Computed values

Holes in the valence band of Y$_{3}$Si$_{6}$N$_{11}$ (space group P4bm) was studied in HSE06 + SOC, where its Seebeck coefficient at 300 K (doping 1e+18 per cm³) equals 568 μV/K, its Seebeck coefficient at 300 K (doping 1e+19 per cm³) equals 371 μV/K, its Seebeck coefficient at 300 K (doping 1e+20 per cm³) equals 185 μV/K and its Seebeck coefficient at 300 K (doping 1e+21 per cm³) equals 51 μV/K.